First-principles data

compound & symmetry & functional & result \\
\hline
NaLi$_{2}$CoF$_{6}$ & P1, #1 & DFT-HSE06 & theoretical smallest valence-to-conduction band separation at the same k-point 4.31 eV \\
TlNi$_{2}$S$_{3}$ & R-3m, #166 & DFT-HSE06 & theoretical smallest valence-to-conduction band separation at the same k-point 1.35 eV; theoretical SOC-corrected band gap 1.25 eV; theoretical SOC-corrected minimum direct gap 1.34 eV \\
KNb$_{3}$O$_{6}$(SeO$_{3}$)$_{2}$ & Pbcm, #57 & DFT-r2SCAN & theoretical smallest valence-to-conduction band separation at the same k-point 2.94 eV \\
Rb$_{3}$CeY$_{3}$Se$_{8}$ & R-3m, #166 & DFT-HSE06 & theoretical smallest valence-to-conduction band separation at the same k-point 2.05 eV; theoretical SOC-corrected band gap 1.78 eV; theoretical SOC-corrected minimum direct gap 1.86 eV \\
Yb(OH)2Cl & P21/m & r²SCAN+rVV10 & theoretical smallest valence-to-conduction band separation at the same k-point 0.74 eV; theoretical SOC-corrected band gap 0.74 eV \\
U$_{3}$O$_{7}$F & Amm2, #38 & DFT-HSE06 & theoretical smallest valence-to-conduction band separation at the same k-point 3.09 eV \\
RbTlGeO2S & P-1 & DFT-HSE06 & theoretical smallest valence-to-conduction band separation at the same k-point 3.23 eV; theoretical SOC-corrected band gap 2.93 eV; theoretical SOC-corrected minimum direct gap 3.03 eV \\
Li3RuH7 & P42/mnm & DFT-HSE06 & theoretical smallest valence-to-conduction band separation at the same k-point 3.86 eV; theoretical SOC-corrected band gap 3.82 eV \\
MgTcF$_{6}$ & P-31c, #163 & DFT-HSE06 & theoretical smallest valence-to-conduction band separation at the same k-point 4.48 eV \\
La$_{2}$HfN$_{2}$Te$_{2}$ & I4/mmm, #139 & DFT-r2SCAN & theoretical smallest valence-to-conduction band separation at the same k-point 0.93 eV; theoretical SOC-corrected band gap 0.71 eV \\
Rb2Cu2NiF6 & C2/m & DFT-HSE06 & theoretical smallest valence-to-conduction band separation at the same k-point 3.41 eV \\
Na3TcF8 & Pm-3m & DFT-HSE06 & theoretical smallest valence-to-conduction band separation at the same k-point 4.24 eV \\